Simulation summary

With HSE06 ΔSCF, we obtain for a Hf atom (bonded to 4 O at 1.92 to 2.27 Å and 1 Si at 2.81 Å; 2.0 Å from the defect's centre; 1.6 Å into the amorphous HfSiO4 from the interface) at an O vacancy (charge 0; 2.8 Å into the amorphous HfSiO4 from the interface) in a stack of HfSiO4 on (001)-oriented Si (remark: atoms' shifts narrowly missed their lab check; one small model of the interface; includes a wider rearrangement of the stack; atoms move off their sites; the frozen core made Hf's shifts 21% too large in test molecules) an EB − ⟨EB⟩ for Hf 4f (average taken inside the amorphous HfSiO4 without the defect) of -1.05 eV.
With r²SCAN ΔSCF on HSE06 geometries, we obtain for a Hf atom (bonded to 6 O at 2.02 to 2.35 Å; bonded to the added O; 0.5 Å into the amorphous HfO2 from the interface) at interstitial O (charge 0; 0.5 Å into the amorphous HfO2 from the interface) in a stack of amorphous HfO2 on amorphous InGaZnO4 (remark: atoms' shifts narrowly missed their lab check; one small model of the interface; the frozen core made Hf's shifts 21% too large in test molecules) a Hf 4f core-level shift relative to the same atom in the defect-free structure of -0.10 eV.
With r²SCAN ΔSCF on HSE06 geometries, we obtain for a Hf atom (bonded to 6 O at 2.04 to 2.24 Å; 3.4 Å from the defect's centre; at the interface) at an O vacancy with added N (charge +3; spin moment 2 μB; 0.1 Å into the amorphous HfO2 from the interface) in a stack of amorphous HfO2 on amorphous InGa3Zn2O8 (remark: atoms' shifts narrowly missed their lab check; one small model of the interface; the mean of any spin-split line; includes a wider rearrangement of the stack; atoms move off their sites; the frozen core made Hf's shifts 21% too large in test molecules) a Hf 4f core-level shift relative to the same atom in the defect-free structure of 0.74 eV.
With r²SCAN ΔSCF, we obtain for the H–N complex (H(i)–N(O)) in HfSiO4 (hafnium silicate) (I41/amd) (charge +2, atom: Hf with 7 O at 2.01 to 2.43 Å and 1 N at 2.20 Å, 2.2 Å from the defect) (remark: such values missed their lab check, which had only other elements; the frozen core may make Hf's shifts 10 to 20% too large) a Hf 4f core-electron binding energy shift (ΔCEBE) relative to the pristine lattice of 0.63 eV, an initial-state contribution to the Hf 4f core-level shift relative to the perfect crystal of 0.65 eV and a final-state term of the Hf 4f CLS (referenced to the defect-free bulk) of -0.02 eV.
Calculations on a Hf atom (bonded to 5 O at 1.90 to 2.12 Å; 2.2 Å from the defect's centre; 5.2 Å into the amorphous HfO2 from the interface) at an O vacancy (charge +2; 3.2 Å into the amorphous HfO2 from the interface) in a stack of 1L WS2 covered by amorphous HfO2 with HSE06 ΔSCF on HSE06+D3(BJ) geometries (remark: atoms' shifts narrowly missed their lab check; one small model of the interface; the frozen core made Hf's shifts 21% too large in test molecules) yield an EB − ⟨EB⟩ for Hf 4f (average taken inside the amorphous HfO2 without the defect) of 0.74 eV.
With HSE06 ΔSCF on r²SCAN geometries, we obtain for the O–Hf complex (O(N)–Hf(Al)) in AlN (aluminum nitride) (charge -2, atom: Hf with 1 O at 2.09 Å and 3 N at 2.12 to 2.15 Å, part of the defect) (remark: such values missed their lab check, which had only other elements; the frozen core may make Hf's shifts 10 to 20% too large) a Hf 4f binding energy minus that of hafnium substituting for aluminum in charge state +1 of -3.04 eV.
With r²SCAN ΔSCF, we obtain for the vacancy–Hf complex (V(Y)–Hf(Y)) in C-type yttrium oxide (charge -2, on the Y site with 6 O at 2.28 Å and the Y site with 6 O at 2.25 to 2.33 Å, atom: Hf with 6 O at 1.99 to 2.26 Å, part of the defect) (remark: such values missed their lab check, which had only other elements; the frozen core may make Hf's shifts 10 to 20% too large) a Hf 4f binding energy minus that of hafnium substituting for yttrium in charge state +1 of -1.06 eV, an initial-state contribution to the Hf 4f core-level shift relative to substitutional Hf on the Y site in charge state +1 of -1.07 eV and a final-state relaxation contribution to the Hf 4f BE shift (reference: Hf on the Y sublattice at charge +1) of 0.01 eV.
Calculations on the vacancy–Hf complex (V(O)–Hf(Al)) in alpha-alumina (R-3c) (charge -3, atom: Hf with 5 O at 2.10 to 2.35 Å and 3 Al at 2.51 to 2.56 Å, part of the defect) with HSE06 ΔSCF on r²SCAN geometries (remark: such values missed their lab check, which had only other elements; the frozen core may make Hf's shifts 10 to 20% too large) yield a Hf 4f binding energy minus that of hafnium substituting for aluminum in charge state +1 of -6.30 eV.
Calculations on a Hf atom (bonded to 1 H at 1.90 Å and 7 O at 2.00 to 2.73 Å; bonded to the added H; 1.1 Å into the amorphous HfO2 from the interface) at interstitial H (charge -1; 0.2 Å into the amorphous HfO2 from the interface) in a stack of amorphous HfO2 on amorphous Al2O3 with PBEsol ΔSCF on HSE06 geometries (remark: atoms' shifts narrowly missed their lab check; one small model of the interface; includes a wider rearrangement of the stack; the frozen core made Hf's shifts 21% too large in test molecules) yield an EB − ⟨EB⟩ for Hf 4f (average taken inside the amorphous HfO2 without the defect) of -0.19 eV, an initial-state component of the Hf 4f binding-energy shift, referenced to the average peak position inside the pristine a-HfO2 of -0.22 eV and a total minus initial-state Hf 4f BE shift, both measured from the mean line inside the amorphous HfO2 with the defect absent of 0.03 eV.
With HSE06 ΔSCF, we obtain for a Hf atom (bonded to 5 O at 2.03 to 2.22 Å and 1 N at 2.34 Å; bonded to the added N; 0.4 Å into the amorphous HfO2 from the interface) at an O vacancy with added N (charge +1; 0.2 Å into the amorphous HfO2 from the interface) in a stack of amorphous HfO2/amorphous InGaZn4O7 heterostructure (remark: atoms' shifts narrowly missed their lab check; one small model of the interface; the frozen core made Hf's shifts 21% too large in test molecules) a Hf 4f core-level shift relative to the same atom in the defect-free structure of 0.14 eV.
Calculations on a Hf atom (bonded to 5 O at 1.95 to 2.31 Å and 1 S at 2.52 Å; 2.3 Å from the defect's centre; 2.2 Å into the amorphous HfO2 from the interface) at an O vacancy (charge 0; 1.1 Å into the amorphous HfO2 from the interface) in a stack of 1L MoS2 covered by amorphous HfO2 with HSE06 ΔSCF on HSE06+D3(BJ) geometries (remark: atoms' shifts narrowly missed their lab check; one small model of the interface; includes a wider rearrangement of the stack; atoms move off their sites; the frozen core made Hf's shifts 21% too large in test molecules) yield an EB − ⟨EB⟩ for Hf 4f (average taken inside the amorphous HfO2 without the defect) of -0.83 eV.
With HSE06 ΔSCF, we obtain for a Hf atom (bonded to 6 O at 1.98 to 2.41 Å and 2 F at 2.09 to 2.35 Å; bonded to the added F; 1.4 Å into the orthorhombic Hf0.5Zr0.5O2 from the interface) at an O vacancy with added 2 F (charge +2; 0.3 Å into the orthorhombic Hf0.5Zr0.5O2 from the interface) in a stack of orthorhombic Hf0.5Zr0.5O2(100) on amorphous SiO2 (remark: atoms' shifts narrowly missed their lab check; one small model of the interface; the alloy is an ordered stand-in; the defect has rebonded away from its first site; the frozen core made Hf's shifts 21% too large in test molecules) a Hf 4f core-level shift relative to the same atom in the defect-free structure of 1.51 eV.
Calculations on a Hf atom (bonded to 6 O at 2.04 to 2.24 Å and 1 Hf at 3.73 Å; 2.1 Å from the defect's centre; 6.0 Å into the amorphous HfO2 from the other interface) at an O vacancy (charge 0; 4.4 Å into the amorphous HfO2 from the interface) in a stack of amorphous HfO2 on amorphous In3GaZn2O8 with r²SCAN ΔSCF on HSE06 geometries (remark: atoms' shifts narrowly missed their lab check; one small model of the interface; the frozen core made Hf's shifts 21% too large in test molecules) yield a Hf 4f core-level shift relative to the same atom in the defect-free structure of -0.52 eV.
Calculations on the vacancy–Sn complex (V(O)–Sn(Hf)) in m-hafnium oxide (charge -2, on the O site with 3 Hf at 2.04 to 2.14 Å, atom: Hf with 6 O at 2.05 to 2.27 Å, 2.0 Å from the defect) with r²SCAN ΔSCF (remark: such values missed their lab check, which had only other elements; the frozen core may make Hf's shifts 10 to 20% too large; less sure, as charge may have moved towards the hole) yield a Hf 4f core-electron binding energy shift (ΔCEBE) relative to the pristine lattice of -0.85 eV and a final-state term of the Hf 4f CLS (referenced to the defect-free bulk) of -0.65 eV.